Simulation summary

compound, symmetry, case, theory, result
YTcSi, P4/nmm, -, r2SCAN, magnetic moment 0.07 Bohr magnetons per atom
Mg2PtO4, Imma, "plane: (1 0 0), donors: 5, acceptors: 5, bias: 0.3", r2SCAN with spin-orbit coupling, calculated minimum direct gap minus fundamental gap 0.03 eV; conduction-band density of states mass md* on the n-type side 2.16 m₀
HfCrB4, Cmmm, -, r2SCAN, ρ_calc 8.53 g/cc; ΔE vs. competing phases 22 meV per atom; cohesive energy 6.46 eV atom⁻¹; density of states at the Fermi level 0.24 per eV per atom
Mg4W2O9, C2/c, -, r2SCAN+U, ρ_calc 6.30 g/cc; ΔE vs. competing phases 64 meV per atom